First-principles data

Formula; Space group; Method; Calculated electronic band gap [eV]
CdEuP2O7; P-1, No. 2; HSE; 1.6
ZnMgTe2; P3m1, No. 156; HSE; 2.3